Simulation summary

LaRu2As2 (I4/mmm) | linear response in r2SCAN | λ_ep 1.42
ScRe2 (P63/mmc) | linear response in r2SCAN | λ_ep 0.62
Zr11N12 (P-3m1), spin-orbit: if heavy | linear response in r2SCAN | λ_ep 0.71
Be5Al3B4 (P-43m), spin-orbit: if heavy | linear response in r2SCAN | λ_ep 0.26
SrCa3Al2Si6 (P-3m1) | linear response in r2SCAN | λ_ep 0.63
ScNb4C4N (P4/nmm) | linear response in r2SCAN | λ_ep 0.82